First-principles data

According to PBEsol, CCr2NNb2 (P4mm) has a density of electronic states g(E) within roughly 0.4 eV on either side of the Fermi level of 0.473 states/eV per atom. At the r2SCAN level, Cu at the Ni position (9-fold site) in AlNiY (P31m) (substitution level 1/9) shows a density of electronic states g(E) within roughly 0.4 eV on either side of the Fermi level of 0.677 states/eV per atom. At the PBE level, HfZrNb2N4 (Pmm2) shows a density of electronic states g(E) within roughly 0.4 eV on either side of the Fermi level of 0.361 states/eV per atom. According to LDA, Ag3LiMg2 (P-3m1) has a density of electronic states g(E) within roughly 0.4 eV on either side of the Fermi level of 0.296 states/eV per atom, a highest zone-center phonon frequency of the computed cell of 364.9 cm-1 and an excess enthalpy over a mechanical mixture of Pm-3m MgAg and Pm-3m LiAg of 3.457 meV/atom. At the r2SCAN+D3(BJ) level, a neutral In vacancy defect (4-fold site) in GaIn2S4 (P3m1) (28-atom host supercell) (remark: doubtful) shows a density of electronic states g(E) within roughly 0.4 eV on either side of the Fermi level of 0.116 states/eV per atom. According to r2SCAN, a neutral Al vacancy defect (5-fold site) in Al4Ba (I4/mmm) (45-atom host supercell) has a density of electronic states g(E) within roughly 0.4 eV on either side of the Fermi level of 0.291 states/eV per atom. At the rev-vdW-DF2 level, Cl substituting for Se in NbSSe (P-6m2) (1 in 8) (remark: doubtful) shows a density of electronic states g(E) within roughly 0.4 eV on either side of the Fermi level of 0.618 states/eV per atom. According to r2SCAN, filled skutterudite Fe4LaSb12 has a density of electronic states g(E) within roughly 0.4 eV on either side of the Fermi level of 0.269 states/eV per atom, a spin polarisation near the Fermi level of -75.21 % and a highest spin moment of any atom of 0.545 μB. At the LDA level, MoNTi (P3m1) shows a density of electronic states g(E) within roughly 0.4 eV on either side of the Fermi level of 0.464 states/eV per atom. According to PBEsol, FeO12Pb4RuTa2 (I4/mmm) has a density of electronic states g(E) within roughly 0.4 eV on either side of the Fermi level of 0.183 states/eV per atom, a spin polarisation near the Fermi level of -65.76 % and a highest spin moment of any atom of 3.502 μB. At the PBEsol level, C at the N position (next to 2 Ta and 4 W) in MoN4TaW2 (Amm2) (12.5% C-doped) shows a density of electronic states g(E) within roughly 0.4 eV on either side of the Fermi level of 0.398 states/eV per atom. At the r2SCAN level, ZrTi4N5 (I4/m) shows a density of electronic states g(E) within roughly 0.4 eV on either side of the Fermi level of 0.425 states/eV per atom. At the PBEsol level, a neutral H interstitial in Mg2AsH (P4/mmm) (32-atom cell) (remark: doubtful) shows a density of electronic states g(E) within roughly 0.4 eV on either side of the Fermi level of 0.131 states/eV per atom. At the PBE level, a neutral Pt antisite on the Co site in CoO2Pt (R-3m) (28-atom host supercell) (remark: doubtful: the average over energy may be far from the value at the Fermi level itself, and can even change the other way) shows a density of electronic states g(E) within roughly 0.4 eV on either side of the Fermi level of 0.333 states/eV per atom. According to PBEsol, Zn at the Au position (site 2 of 3) in Au5CuSn6 (P-3m1) (20% Zn-doped) has a density of electronic states g(E) within roughly 0.4 eV on either side of the Fermi level of 0.356 states/eV per atom. At the RPBE level, CoGe2NiPd2Si2 (Pm) shows a density of electronic states g(E) within roughly 0.4 eV on either side of the Fermi level of 0.355 states/eV per atom. According to LAK, Co substituting for Ti in O3-NaTiO2 (R-3m) (1 in 7) has a density of electronic states g(E) within roughly 0.4 eV on either side of the Fermi level of 0.215 states/eV per atom. According to LDA, Th2Cu (I4/mcm) has a density of electronic states g(E) within roughly 0.4 eV on either side of the Fermi level of 1.187 states/eV per atom. At the r2SCAN level, vanadium at the Ta position (site 1 of 3) in C2SiTa (P3m1) (11.1% V-doped) shows a density of electronic states g(E) within roughly 0.4 eV on either side of the Fermi level of 0.275 states/eV per atom. At the PBEsol level, a neutral Ti vacancy defect (site 1 of 3) in HfN6Ti3Zr2 (P1) (36-atom host supercell) shows a density of electronic states g(E) within roughly 0.4 eV on either side of the Fermi level of 0.332 states/eV per atom. According to optB88-vdW, AcH2 (Fm-3m) has a density of electronic states g(E) within roughly 0.4 eV on either side of the Fermi level of 0.296 states/eV per atom. According to LDA, IrMn3 (P6_3/mmc) (remark: doubtful: the run may have ended in a false, metastable or unconverged electronic or spin state) has a density of electronic states g(E) within roughly 0.4 eV on either side of the Fermi level of 0.980 states/eV per atom. According to PBE+rVV10L, Re substituting for Mo in WMoGeSi3 (P4mm) (1 in 4) has a density of electronic states g(E) within roughly 0.4 eV on either side of the Fermi level of 0.164 states/eV per atom. According to PBEsol, C substituting for N (next to 6 Nb) in Nb3TiN4 (P-6m2) (25% C) has a density of electronic states g(E) within roughly 0.4 eV on either side of the Fermi level of 0.520 states/eV per atom.